Relaxed structures from a DFT study of Nb on Si's site at the C core of the 30° Shockley partial in SiC (F-43m)

They can include metastable forms and reference structures, such as a clean host or a free molecule. Learned potentials proposed many of the starting structures, and made any amorphous part.

The defect in the dipole's cell (C288NbSi287, charge +1), relaxed in r2SCAN:
576
Lattice="16.4965 -15.1155 0.7512 15.6266 15.1155 -0.6638 0 0 12.3218" pbc="T T T"
C 9.609 7.231 -0.271
Si 20.342 5.343 -0.167
C 20.322 7.224 -0.173
Si 11.407 7.855 -0.188
Si 22.092 7.854 -0.229
C 11.424 9.749 -0.167
C 16.855 2.197 -0.055
Si 13.28 2.828 -0.092
Si 18.619 2.83 -0.08
C 13.226 4.712 -0.142
C 18.573 4.713 -0.124
Si 15.007 5.337 -0.121
C 14.987 7.223 -0.132
Si 16.766 7.846 -0.128
C 16.768 9.732 -0.103
Si 18.542 10.348 -0.125
Si 13.218 10.37 -0.106
C 18.559 12.234 -0.073
Si 11.683 0.305 0.031
C 13.267 12.262 -0.035
Si 15.062 12.896 -0.016
C 9.989 -0.358 0.091
Si 9.998 -2.254 0.213
Si 20.632 -2.187 0.18
C 22.52 -5.331 0.319
C 8.283 -3.013 0.331
C 24.321 -2.76 0.335
Si 8.259 -4.834 0.354
Si 24.315 -4.679 0.389
C 6.463 -5.392 0.451
Si 4.692 -2.285 0.514
C 4.697 -0.397 0.549
Si 26.148 -2.173 0.654
Si 3.021 0.317 0.738
C 31.68 -0.322 0.848
Si 29.923 0.318 0.899
C 3.241 2.204 0.924
C 26.303 -0.286 0.956
Si 5.045 2.85 0.966
C 7.437 -0.554 1.11
Si 26.523 2.894 1.137
C 5.101 4.727 1.065
C 26.546 4.765 1.169
Si 6.913 5.331 1.193
Si 8.712 7.879 1.243
C 8.789 2.155 1.323
C 24.752 2.347 1.257
C 10.53 4.707 1.33
Si 22.995 5.385 1.286
C 22.984 7.254 1.294
Si 10.58 2.819 1.384
Si 21.272 2.844 1.401
C 15.905 4.711 1.427
C 21.236 4.728 1.365
Si 12.32 5.338 1.382
Si 17.68 5.338 1.417
C 12.306 7.228 1.366
C 17.659 7.223 1.408
Si 19.434 7.846 1.379
Si 14.094 7.852 1.406
C 14.105 9.742 1.433
C 19.431 9.733 1.399
Si 15.89 10.366 1.448
C 23.087 -0.309 1.491
Si 9.032 0.281 1.548
C 14.183 2.196 1.472
C 19.516 2.205 1.465
Si 15.955 2.826 1.473
C 15.931 12.258 1.511
Si 17.714 12.887 1.499
C 12.526 -0.323 1.613
C 17.845 -0.317 1.583
Si 14.284 0.311 1.58
Si 19.601 0.32 1.551
Si 24.726 0.529 1.593
C 14.401 -12.902 1.695
Si 16.182 -12.27 1.676
C 16.231 -10.381 1.734
Si 18.015 -9.752 1.748
Si 16.22 -4.718 1.738
C 16.173 -2.833 1.686
Si 12.613 -2.209 1.7
Si 17.943 -2.202 1.683
Si 12.69 -9.737 1.78
C 12.691 -7.856 1.796
C 18.032 -7.863 1.768
Si 14.465 -7.23 1.765
Si 19.818 -7.234 1.804
C 14.446 -5.346 1.75
C 19.811 -5.345 1.782
Si 10.89 -4.736 1.81
Si 21.598 -4.709 1.83
C 10.855 -2.851 1.771
C 21.557 -2.822 1.764
Si 7.379 -2.341 1.814
Si 23.334 -2.158 1.786
C 23.417 -7.881 1.922
Si 9.138 -7.253 1.894
C 9.126 -5.382 1.903
C 25.221 -5.328 1.966
Si 5.576 -4.769 2.008
C 5.586 -2.868 2.034
Si 27.026 -4.724 2.113
Nb 5.815 0.259 2.115
C 27.065 -2.832 2.189
Si 28.881 -2.216 2.265
C 2.189 -0.328 2.283
Si 0.432 0.315 2.33
C 29.028 -0.322 2.418
Si 27.294 0.324 2.505
C 27.378 2.225 2.647
C 6.004 2.261 2.556
Si 25.662 5.383 2.731
Si 7.854 2.788 2.8
Si 23.891 2.947 2.826
C 7.827 4.69 2.773
C 23.878 4.799 2.815
Si 9.62 5.337 2.844
C 9.613 7.238 2.81
Si 22.095 7.863 2.85
C 22.164 2.224 2.941
C 13.222 4.708 2.94
Si 20.344 5.347 2.913
C 14.988 7.224 2.949
C 20.324 7.23 2.907
Si 11.408 7.86 2.893
C 11.422 9.754 2.915
Si 22.224 0.332 3.042
C 11.485 2.187 2.967
C 16.857 2.198 3.024
Si 13.272 2.821 2.991
Si 18.621 2.831 3
C 18.575 4.715 2.956
Si 15.005 5.336 2.96
Si 16.769 7.848 2.953
C 16.775 9.738 2.978
Si 13.216 10.373 2.976
Si 18.553 10.358 2.96
C 13.258 12.264 3.048
C 18.589 12.253 3.013
C 15.192 -0.32 3.125
C 20.486 -0.31 3.119
Si 11.589 0.305 3.127
Si 16.947 0.312 3.109
Si 15.053 12.897 3.067
C 17.06 -12.905 3.206
Si 18.85 -12.27 3.224
C 13.511 -2.839 3.24
C 18.854 -2.831 3.249
Si 15.273 -2.205 3.214
C 9.782 -0.341 3.201
Si 13.527 -12.265 3.254
C 13.567 -10.375 3.304
C 18.907 -10.383 3.289
Si 15.345 -9.747 3.283
C 15.355 -7.86 3.302
Si 11.803 -7.236 3.347
Si 17.135 -7.232 3.303
C 11.786 -5.357 3.336
C 17.121 -5.346 3.287
Si 13.554 -4.723 3.29
Si 18.902 -4.717 3.305
Si 9.948 -2.22 3.304
Si 20.629 -2.193 3.265
Si 20.699 -9.752 3.351
C 10.033 -7.867 3.407
C 20.722 -7.861 3.359
Si 22.518 -7.233 3.434
C 22.522 -5.327 3.399
Si 8.221 -4.744 3.447
C 8.181 -2.818 3.438
C 24.331 -2.748 3.411
C 6.456 -5.372 3.531
Si 24.319 -4.674 3.468
Si 4.745 -2.267 3.65
Si 26.178 -2.184 3.732
C 4.866 -0.384 3.834
Si 3.099 0.308 3.847
C 31.652 -0.322 3.935
C 26.419 -0.317 4.048
Si 29.901 0.318 3.99
Si 24.773 0.527 3.957
C 3.26 2.204 4.001
Si 5.064 2.849 4.094
Si 26.537 2.901 4.222
C 5.101 4.732 4.151
C 26.552 4.77 4.25
C 24.781 2.341 4.343
Si 6.91 5.334 4.276
Si 8.711 7.88 4.324
C 8.752 2.136 4.422
C 10.521 4.697 4.414
C 21.235 4.729 4.445
Si 22.993 5.388 4.372
C 12.304 7.224 4.446
C 22.983 7.257 4.373
C 14.184 2.195 4.55
C 19.513 2.205 4.546
Si 10.562 2.803 4.474
Si 21.268 2.846 4.484
C 15.905 4.71 4.507
Si 12.316 5.333 4.464
Si 17.679 5.337 4.497
C 17.658 7.221 4.488
Si 14.093 7.85 4.487
Si 19.432 7.844 4.461
C 14.105 9.74 4.512
C 19.428 9.725 4.484
Si 15.89 10.366 4.528
C 23.197 -0.273 4.597
Si 14.286 0.31 4.641
Si 19.59 0.32 4.641
Si 15.956 2.825 4.552
C 15.929 12.258 4.587
Si 17.709 12.893 4.577
C 12.53 -0.327 4.66
C 17.837 -0.318 4.667
C 14.393 -12.901 4.776
Si 16.176 -12.268 4.758
C 16.229 -10.379 4.815
Si 18.013 -9.747 4.829
C 18.032 -7.859 4.848
Si 14.466 -7.23 4.847
C 14.447 -5.346 4.833
Si 16.22 -4.718 4.82
C 10.855 -2.857 4.826
C 16.172 -2.834 4.769
C 21.574 -2.808 4.844
Si 12.612 -2.213 4.767
Si 17.941 -2.202 4.766
Si 8.928 0.266 4.815
Si 12.694 -9.734 4.861
C 12.693 -7.854 4.878
Si 19.82 -7.229 4.886
C 9.127 -5.384 4.948
C 19.815 -5.339 4.863
Si 10.891 -4.739 4.877
Si 21.604 -4.701 4.911
Si 23.363 -2.139 4.874
C 23.418 -7.878 5.002
Si 9.137 -7.253 4.954
C 25.219 -5.327 5.047
Si 5.574 -4.78 5.103
Si 7.334 -2.301 5.095
Si 27.024 -4.724 5.199
C 5.578 -2.913 5.156
C 27.06 -2.833 5.283
C 2.173 -0.324 5.346
Si 28.874 -2.209 5.353
Si 0.428 0.318 5.397
Si 5.707 0.302 5.418
C 29.004 -0.315 5.521
Si 27.247 0.337 5.606
C 5.953 2.184 5.625
C 7.332 -0.489 5.67
C 27.377 2.23 5.733
Si 25.657 5.385 5.81
Si 7.801 2.768 5.882
Si 23.896 2.905 5.894
C 7.808 4.677 5.854
C 23.881 4.777 5.889
Si 9.608 5.328 5.926
C 9.609 7.232 5.89
Si 22.093 7.853 5.932
C 11.501 2.187 6.045
C 22.161 2.225 6.016
C 13.225 4.711 6.02
C 18.573 4.713 6.037
Si 15.006 5.337 6.04
Si 20.342 5.343 5.994
C 14.988 7.224 6.03
C 20.323 7.223 5.988
Si 16.767 7.848 6.034
Si 11.406 7.856 5.974
C 11.423 9.749 5.994
Si 18.546 10.358 6.039
Si 22.258 0.343 6.104
C 16.855 2.197 6.106
Si 13.277 2.826 6.069
Si 18.619 2.829 6.081
C 16.771 9.736 6.058
Si 13.218 10.371 6.055
C 18.566 12.246 6.092
C 13.265 12.261 6.127
Si 15.06 12.897 6.147
C 15.175 -0.319 6.207
C 20.503 -0.304 6.182
Si 11.669 0.301 6.195
Si 16.937 0.311 6.19
C 17.058 -12.902 6.282
Si 13.525 -12.265 6.339
Si 18.851 -12.268 6.302
C 13.502 -2.836 6.32
C 18.857 -2.829 6.327
Si 15.267 -2.204 6.294
Si 20.633 -2.187 6.34
C 9.972 -0.362 6.263
C 13.568 -10.376 6.386
C 18.905 -10.38 6.367
Si 20.698 -9.751 6.432
Si 15.345 -9.747 6.365
C 15.356 -7.86 6.383
C 20.72 -7.86 6.442
Si 11.799 -7.233 6.427
Si 17.136 -7.232 6.385
C 11.778 -5.352 6.416
C 17.123 -5.346 6.368
Si 13.549 -4.721 6.371
Si 18.903 -4.715 6.386
Si 9.991 -2.254 6.38
C 10.025 -7.855 6.486
Si 22.516 -7.234 6.516
C 22.52 -5.329 6.481
Si 8.255 -4.82 6.52
C 8.274 -2.996 6.509
C 24.321 -2.759 6.496
C 6.466 -5.397 6.612
Si 24.315 -4.678 6.55
Si 4.702 -2.239 6.713
Si 26.148 -2.173 6.815
C 4.724 -0.34 6.846
Si 3.036 0.321 6.921
C 31.672 -0.322 7.014
C 26.302 -0.285 7.117
Si 29.919 0.319 7.063
C 3.234 2.212 7.085
Si 5.052 2.83 7.154
C 5.097 4.719 7.23
Si 26.523 2.893 7.298
C 26.546 4.765 7.329
C 7.368 -0.502 7.421
C 24.752 2.347 7.418
Si 6.905 5.326 7.357
Si 22.996 5.383 7.446
Si 8.709 7.876 7.404
C 8.786 2.147 7.479
Si 10.57 2.813 7.546
C 10.527 4.703 7.491
C 21.237 4.727 7.525
Si 12.317 5.336 7.543
C 12.305 7.226 7.527
C 22.986 7.251 7.454
Si 19.433 7.846 7.539
C 14.182 2.195 7.632
C 19.516 2.204 7.626
Si 15.954 2.825 7.634
Si 21.272 2.844 7.562
C 15.905 4.71 7.588
Si 17.679 5.338 7.577
C 17.658 7.222 7.568
Si 14.093 7.851 7.567
C 14.105 9.742 7.594
C 19.431 9.728 7.559
Si 15.89 10.367 7.609
C 17.845 -0.317 7.743
C 23.087 -0.309 7.652
Si 9.004 0.27 7.721
Si 14.284 0.31 7.739
Si 19.601 0.32 7.711
C 15.93 12.259 7.672
Si 17.713 12.892 7.66
Si 16.179 -12.269 7.839
C 16.173 -2.833 7.846
Si 17.943 -2.202 7.844
C 12.528 -0.325 7.77
Si 24.726 0.529 7.753
C 14.399 -12.901 7.857
C 16.23 -10.38 7.896
Si 18.014 -9.75 7.911
Si 12.69 -9.737 7.94
C 18.031 -7.862 7.93
Si 14.465 -7.231 7.926
C 14.447 -5.347 7.911
C 19.81 -5.343 7.945
Si 16.22 -4.718 7.898
C 10.858 -2.855 7.929
C 21.556 -2.821 7.926
Si 12.613 -2.211 7.859
Si 23.333 -2.157 7.947
C 12.691 -7.856 7.956
Si 19.818 -7.232 7.968
Si 10.891 -4.738 7.969
Si 21.597 -4.709 7.992
Si 7.36 -2.31 7.99
C 23.416 -7.883 8.084
Si 9.138 -7.254 8.052
C 9.129 -5.385 8.06
C 25.22 -5.329 8.127
Si 5.577 -4.772 8.166
C 5.591 -2.898 8.195
Si 27.025 -4.725 8.274
Si 5.799 0.275 8.279
C 27.064 -2.833 8.351
Si 28.879 -2.216 8.426
C 2.18 -0.327 8.447
Si 0.432 0.316 8.494
C 29.025 -0.322 8.58
Si 27.292 0.324 8.667
C 5.991 2.153 8.678
C 27.377 2.225 8.808
Si 7.821 2.749 8.944
C 7.814 4.666 8.931
Si 25.662 5.382 8.891
Si 23.891 2.946 8.987
C 23.877 4.799 8.976
Si 9.61 5.324 9.004
C 9.609 7.229 8.971
Si 22.096 7.858 9.009
C 11.486 2.184 9.126
C 22.164 2.224 9.102
C 13.221 4.708 9.1
C 18.575 4.714 9.116
Si 15.005 5.336 9.12
Si 20.344 5.345 9.073
C 14.988 7.223 9.11
C 20.325 7.227 9.068
Si 16.769 7.849 9.113
Si 11.405 7.856 9.054
C 16.777 9.739 9.138
C 11.42 9.751 9.075
Si 13.214 10.371 9.137
Si 18.557 10.361 9.117
Si 22.223 0.332 9.203
C 16.858 2.198 9.185
Si 13.271 2.821 9.151
Si 18.621 2.83 9.161
C 13.257 12.263 9.209
C 18.599 12.256 9.169
Si 15.051 12.896 9.227
C 15.194 -0.32 9.285
C 20.486 -0.309 9.28
Si 11.596 0.303 9.283
Si 16.947 0.312 9.269
C 17.057 -12.904 9.368
Si 13.526 -12.264 9.416
Si 18.85 -12.272 9.381
Si 15.344 -9.747 9.445
C 17.12 -5.345 9.449
C 13.513 -2.84 9.4
C 18.854 -2.831 9.41
Si 15.274 -2.205 9.374
Si 20.629 -2.193 9.426
C 9.805 -0.347 9.355
C 13.566 -10.375 9.466
C 18.904 -10.383 9.452
Si 20.699 -9.759 9.509
C 15.354 -7.86 9.464
C 20.721 -7.864 9.522
Si 11.804 -7.237 9.508
Si 17.134 -7.232 9.465
C 11.788 -5.358 9.496
Si 13.554 -4.723 9.451
Si 18.901 -4.716 9.467
Si 9.953 -2.226 9.459
C 10.034 -7.869 9.566
Si 22.516 -7.235 9.595
C 22.521 -5.328 9.561
Si 8.224 -4.751 9.6
Si 24.318 -4.676 9.629
C 8.189 -2.834 9.59
C 24.33 -2.749 9.572
C 6.459 -5.382 9.688
Si 4.765 -2.253 9.775
Si 26.177 -2.185 9.893
C 4.943 -0.355 9.862
Si 3.138 0.302 9.969
C 31.648 -0.323 10.095
Si 24.772 0.527 10.119
C 26.418 -0.318 10.21
Si 29.899 0.318 10.151
C 3.261 2.195 10.156
Si 5.07 2.81 10.215
C 5.106 4.705 10.302
Si 26.536 2.901 10.384
C 26.551 4.77 10.412
Si 6.909 5.322 10.43
C 24.781 2.341 10.504
Si 22.993 5.388 10.534
C 22.983 7.255 10.535
Si 8.709 7.876 10.483
C 8.757 2.126 10.576
Si 10.561 2.8 10.631
Si 21.268 2.845 10.645
C 10.52 4.694 10.573
C 21.234 4.728 10.606
Si 12.315 5.331 10.624
C 12.303 7.223 10.607
C 17.658 7.22 10.649
Si 14.093 7.849 10.647
Si 19.432 7.842 10.619
C 19.428 9.723 10.642
C 14.186 2.196 10.71
C 19.513 2.205 10.707
Si 15.956 2.825 10.713
C 15.905 4.71 10.668
Si 17.679 5.336 10.657
C 14.105 9.74 10.673
Si 15.89 10.365 10.687
C 15.931 12.257 10.745
Si 17.713 12.888 10.726
C 12.539 -0.327 10.819
C 17.837 -0.317 10.828
C 23.196 -0.273 10.758
Si 14.29 0.31 10.801
Si 19.589 0.32 10.802
C 14.393 -12.901 10.938
Si 16.176 -12.268 10.918
C 16.171 -2.833 10.93
Si 12.615 -2.213 10.927
Si 17.94 -2.201 10.927
Si 8.957 0.258 10.946
C 16.228 -10.379 10.977
Si 12.693 -9.734 11.023
Si 18.012 -9.749 10.989
C 12.692 -7.854 11.039
C 18.032 -7.86 11.01
Si 14.465 -7.229 11.008
Si 19.819 -7.231 11.045
C 14.446 -5.346 10.994
C 19.814 -5.34 11.024
Si 10.893 -4.742 11.037
Si 16.22 -4.718 10.981
C 10.86 -2.859 10.984
C 21.573 -2.808 11.005
Si 23.362 -2.14 11.035
Si 9.138 -7.258 11.114
C 9.13 -5.391 11.105
Si 21.604 -4.702 11.072
C 23.416 -7.886 11.162
C 25.218 -5.33 11.208
Si 7.352 -2.327 11.224
Si 5.575 -4.787 11.252
C 5.586 -2.918 11.294
Si 27.023 -4.726 11.36
C 27.059 -2.834 11.444
Si 28.874 -2.21 11.514
C 2.187 -0.326 11.481
Si 0.435 0.316 11.546
Si 5.746 0.275 11.475
C 29.003 -0.316 11.683
C 7.375 -0.515 11.771
Si 27.247 0.337 11.767
C 5.965 2.162 11.783
C 27.377 2.23 11.894
Si 7.812 2.765 12.033
C 7.81 4.673 12.013
Si 25.657 5.385 11.972
Si 23.896 2.905 12.056
C 23.881 4.778 12.051
Si 9.611 5.327 12.084
C 11.505 2.189 12.204
C 22.161 2.225 12.178
C 20.503 -0.304 12.344
Si 22.257 0.343 12.265
C 17.062 -12.905 12.442
Si 18.855 -12.274 12.449
C 15.176 -0.319 12.37
Si 16.938 0.312 12.352
Si 13.525 -12.265 12.5
C 13.568 -10.376 12.547
C 18.908 -10.386 12.526
Si 15.345 -9.747 12.526
C 15.356 -7.86 12.544
Si 17.135 -7.232 12.546
C 17.122 -5.346 12.529
Si 13.549 -4.72 12.532
Si 18.903 -4.716 12.546
C 13.501 -2.835 12.483
C 18.857 -2.829 12.488
Si 15.267 -2.204 12.456
Si 20.701 -9.759 12.578
C 10.024 -7.855 12.649
C 20.722 -7.866 12.599
Si 11.799 -7.232 12.589
C 11.777 -5.351 12.579
Si 22.517 -7.237 12.674
